Simulation summary

PET-OMat-S (machine-learned potential) run on BaSrSn2N4 (P2221), 2 + 2 superlattice finished: formation energy = -0.34 eV per atom
r2SCAN+SOC run on Hf4AgHgN2 (P-3m1, No. 164), superlattice, 2/2 stacking finished: formation energy = -1.02 eV per atom